We ran r²SCAN+U, harmonic on Cu3MgFe2O8 in R-3m and found that its min ω_ph(q) over cell-doubling q (r2SCAN+U, < 0 if imaginary) is -355 cm⁻¹, its max. phonon frequency at q = 0 (r2SCAN+U, without NAC) is 661 cm⁻¹, its imaginary soft-mode frequency from r2SCAN with a Hubbard U correction (most negative value, 0 if none) is -355 cm⁻¹, its minimum Γ-point optical phonon frequency using r2SCAN with a Hubbard U correction (imaginary modes negative) is -171 cm⁻¹ and its maximum phonon frequency ω_max calculated with r²SCAN+U is 661 cm⁻¹.